Calculated properties

| crystal | symmetry | case | functional | E_vac − EF [eV] |
|---|---|---|---|---|
| TaWMo3S10 | Cm | sheet, 1 layer | rVV10 | 5.90 |
| BiSn2Sr2 | - | (110)-oriented film, about 9 Å thick (on the ordered crystal's own axes) | TM | 3.12 |
| PdNi5 | P-3m1 | (11-20) surface, 7.6 Å film | DFT (PBEsol) | 4.67 |
| Ag2ScY3(110) surface | P4/mmm, no. 123 | 7.5 Å film | DFT (PBEsol) | 3.21 |